DFT results

Q: What does HSE06 give for Ni1 O6 S1 Sr1 (No. 149) ((0001)-plane biaxial strain: -0.5%)?
A: The computed direct band gap is 3.142 eV, the elastic strain energy is 0.626 meV atom⁻¹ and the average in-plane normal stress (+ tensile, − compressive) is -1.838 GPa.

Q: What does GLLB-SC give for Cd4S3Se (Pm) (+1.5% shear strain between [100] and [001])?
A: The computed direct band gap is 1.992 eV.

Task: estimate the rVV10 result for Br6 C18 (No. 43) (at a pressure of 1.5 GPa).
Answer: computed direct band gap 1.380 eV

Q: What does evGW@r2SCAN give for Li2MoTe4 (lithium molybdenum telluride) (No. 121)?
A: The computed direct band gap is 1.905 eV.

Q: What does AM05 give for CsNa2VSe4 (cesium sodium vanadium selenide) (No. 121)?
A: The computed direct band gap is 1.008 eV.

Q: What does PBEsol0 give for C7H3F2N (No. 11)?
A: The computed direct band gap is 5.238 eV.

Task: estimate the revM11 result for Cs2 Na1 O4 Sb1 (No. 82) (at a pressure of 0.5 GPa).
Answer: computed direct band gap 9.780 eV

Q: What does HSE06 give for LaSiO (R-3m)?
A: The computed direct band gap is 1.243 eV.